Calculated properties

Crystal  Space group  Case  Functional  Remark  Result
zinc-blende GaAs  F-43m, No. 216  missing As atom neighboring a Be-for-Ga substitution, charge 0, atom: Ga with 3 As at 2.50 to 2.62 Å and 1 Ga at 2.94 Å, 2.0 Å from the defect  PBEsol ΔSCF on r²SCAN geometries  such values missed their lab check, which had only other elements; one k-point can split like atoms by about 0.3 eV  core-level Ga 2p binding-energy shift (relative to the perfect crystal) -0.18 eV
the reaction Co(iPr-dad)2* → Co(CH3CH(CH3)NCHCNCH(CH3)CH3)(iPr-dad)* + H* on Co/Si-terminated CoSi(100) precovered with 3.8 I per nm²  -  1.56 nm² cell, iPr-dad: 1,4-diisopropyl-1,4-diazabutadiene  harmonic transition-state theory on RPBE//rev-vdW-DF2  the search may have missed a lower arrangement of the layer; may be too fast, as any rise to the separated fragments isn't counted; the reactant is unbound in this method, so this means little  log10 of the forward rate constant in s⁻¹ (200 °C) 1.5; log10 of the forward rate constant in s⁻¹ (300 °C) 3.5; log10 of the forward rate constant in s⁻¹ (400 °C) 5.0
the gas-phase abstraction Sc(Me-amd)Cp2 + OH → Sc(CH3NC(CH2)NCH3)Cp2 + H2O  -  Me-amd: N,N'-dimethylacetamidinate  PBE0-D3(BJ)//ωB97X-D3(BJ)  the same calculation in ωB97M-V missed its lab check on activation energies  activation enthalpy at 298 K (from separated reactants, doublet path) -16.7 kJ/mol
free-standing (010) slab of polar orthorhombic (Pca21) ZrO2 with 6 cation layers  -  polar axis c, with 1 × (O replaced by 2 Cl) on each face per 27 Å² cell  PBEsol on r²SCAN+rVV10 geometries  not checked against measurements; the bare film is only metastable  energy change from the bare film (per O replaced by 2 Cl, taking up HCl and giving off H2O, negative if favorable) -1.417 eV